formula, space group, system, functional, remark, result
CdInAsTe, No. 160, -, LDA, -, c44 17.35 GPa; VRH Poisson's ratio 0.337; longitudinal sound velocity vl (polycrystalline) 3.707 km/s; transverse sound velocity vt of the polycrystalline aggregate 1.839 km/s; Debye temperature derived from elastic moduli 197.7 K
Ta4RhSi, No. 97, -, MACE-MPA-0 (machine-learned potential), -, c44 75.02 GPa; VRH Poisson's ratio 0.364; longitudinal sound velocity vl (polycrystalline) 5.075 km/s; transverse sound velocity vt of the polycrystalline aggregate 2.349 km/s; Debye temperature derived from elastic moduli 307.6 K
PbZnS2, P4/mmm, -, MACE-MPA-0 (machine-learned potential), -, c44 21.98 GPa; VRH Poisson's ratio 0.310; longitudinal sound velocity vl (polycrystalline) 3.902 km/s; transverse sound velocity vt of the polycrystalline aggregate 2.048 km/s; Debye temperature derived from elastic moduli 242.4 K
InLaPd2, No. 166, -, PET-MAD-S 1.6 (machine-learned potential), -, c44 21.53 GPa; VRH Poisson's ratio 0.330; longitudinal sound velocity vl (polycrystalline) 3.485 km/s; transverse sound velocity vt of the polycrystalline aggregate 1.756 km/s; Debye temperature derived from elastic moduli 208.6 K
Mn3Se4, Fd-3m, -, PBEsol, -, c44 23.91 GPa; largest local magnetic moment (spin contribution) 3.579 μ_B; VRH Poisson's ratio 0.354
TiCo5, No. 216, -, r2SCAN, doubtful, c44 95.19 GPa; largest local magnetic moment (spin contribution) 1.884 μ_B; VRH Poisson's ratio 0.305; longitudinal sound velocity vl (polycrystalline) 5.943 km/s; transverse sound velocity vt of the polycrystalline aggregate 3.145 km/s; Debye temperature derived from elastic moduli 459.6 K
RbKTiCl6, I-4, on the lattice of RbKZrCl6, PET-OMAD-S+D3(BJ) (machine-learned potential), -, c44 8.04 GPa; VRH Poisson's ratio 0.236; longitudinal sound velocity vl (polycrystalline) 2.693 km/s; transverse sound velocity vt of the polycrystalline aggregate 1.584 km/s; Debye temperature derived from elastic moduli 176.1 K
KTcCl6, R-3m, -, PET-MAD-S 1.6 (machine-learned potential), -, c44 8.28 GPa; VRH Poisson's ratio 0.355; longitudinal sound velocity vl (polycrystalline) 3.085 km/s; transverse sound velocity vt of the polycrystalline aggregate 1.462 km/s; Debye temperature derived from elastic moduli 165.5 K
Sr2NiSeO6, I4/m, -, SevenNet-0+D3(BJ) (machine-learned potential), not the ground state, c44 36.14 GPa; VRH Poisson's ratio 0.330; longitudinal sound velocity vl (polycrystalline) 6.047 km/s; transverse sound velocity vt of the polycrystalline aggregate 3.049 km/s; Debye temperature derived from elastic moduli 447.7 K
KBe4As3, P4/mmm, -, PET-OMat-S (machine-learned potential), -, c44 19.53 GPa; VRH Poisson's ratio 0.229; longitudinal sound velocity vl (polycrystalline) 4.909 km/s; transverse sound velocity vt of the polycrystalline aggregate 2.911 km/s; Debye temperature derived from elastic moduli 368.7 K
Ta3Zr2CN4, No. 156, -, PET-OMat-S (machine-learned potential), -, c44 117.5 GPa; VRH Poisson's ratio 0.254; longitudinal sound velocity vl (polycrystalline) 6.437 km/s; transverse sound velocity vt of the polycrystalline aggregate 3.695 km/s; Debye temperature derived from elastic moduli 539.5 K
In3Al3P5Sb, No. 156, -, MACE-MPA-0 (machine-learned potential), -, c44 25.03 GPa; VRH Poisson's ratio 0.326; Vickers hardness (empirical model) 4.368 GPa; longitudinal sound velocity vl (polycrystalline) 5.332 km/s; transverse sound velocity vt of the polycrystalline aggregate 2.712 km/s; Debye temperature derived from elastic moduli 310.7 K
TiPtNiHg, I-4m2, -, SevenNet-0 (machine-learned potential), doubtful: it relaxed to a cell whose proportions differ from the given one's by over 8%, c44 60.14 GPa; VRH Poisson's ratio 0.405; longitudinal sound velocity vl (polycrystalline) 4.070 km/s; transverse sound velocity vt of the polycrystalline aggregate 1.624 km/s; Debye temperature derived from elastic moduli 218.9 K
Al6BAs7, R3m, -, PET-OMat-S (machine-learned potential), -, c44 36.83 GPa; VRH Poisson's ratio 0.259; Vickers hardness (empirical model) 6.196 GPa; longitudinal sound velocity vl (polycrystalline) 5.821 km/s; transverse sound velocity vt of the polycrystalline aggregate 3.322 km/s; Debye temperature derived from elastic moduli 390.8 K
LaPdPtGe2, I-4m2, -, MACE-MPA-0 (machine-learned potential), -, c44 42.23 GPa; VRH Poisson's ratio 0.356; longitudinal sound velocity vl (polycrystalline) 3.756 km/s; transverse sound velocity vt of the polycrystalline aggregate 1.775 km/s; Debye temperature derived from elastic moduli 220.3 K
CoAuCuSn3, No. 164, -, MACE-MPA-0 (machine-learned potential), -, c44 37.60 GPa; VRH Poisson's ratio 0.340; longitudinal sound velocity vl (polycrystalline) 3.679 km/s; transverse sound velocity vt of the polycrystalline aggregate 1.812 km/s; Debye temperature derived from elastic moduli 224.0 K